Computed values

Y2PtSi3 (space group Fmmm), neutral V_Pt defect, 24 atoms per supercell by HSEsol+SOC => average DOS within approximately ±0.4 eV of the Fermi level 0.307 states/eV per atom
Ru6Co6CuNi3 (space group Fmm2) by r²SCAN => average DOS within approximately ±0.4 eV of the Fermi level 0.915 states/eV per atom, spin polarisation in the vicinity of the Fermi level 0.60 %, maximum local spin moment 2.044 Bohr magnetons
Ca2AuCuP2 (space group P-6m2), Hg substituting for Au, 1 in 4 by HSE06 => average DOS within approximately ±0.4 eV of the Fermi level 0.247 states/eV per atom
Pd3AgSe6 (space group R3), Te substituting for Se (site 1 of 2), 1 in 24 by PBEsol (remark: doubtful) => average DOS within approximately ±0.4 eV of the Fermi level 0.454 states/eV per atom
Ca4RhAg3 (space group R-3m) by OFR2 => average DOS within approximately ±0.4 eV of the Fermi level 0.494 states/eV per atom
NiPS (space group Pca2_1) by optB86b-vdW => average DOS within approximately ±0.4 eV of the Fermi level 0.577 states/eV per atom
VCrIr6 (space group P-6m2) by HISS => average DOS within approximately ±0.4 eV of the Fermi level 0.423 states/eV per atom
Nb4SnC2P (space group P-6m2), In_Sn defect, 1 of 4 replaced by r2SCAN+SOC => average DOS within approximately ±0.4 eV of the Fermi level 0.412 states/eV per atom